Computed values

We ran r2SCAN+D3(BJ) on Sr3CaPd4Cu2Ge6 (space group Cm) (remark: doubtful: it includes the strain energy of another functional's geometry) and found that its energy of mixing from Ca2Pd2CuGe3 and Sr2Pd2CuGe3 in the Amm2 structure is 1.492 meV/atom.